1. TaS2, sheet, two layers, parallel, S over S: PBE+D3(BJ) mean density of states in a window of roughly ±0.2 eV centred on E_F 0.488 states/eV per atom, binding energy per unit area between the two layers 0.382 J/m^2